Simulation summary

yttrium nickel boride Y3Ni7B2 (Cmmm, no. 65) / r²SCAN / energy of formation -0.37 eV/atom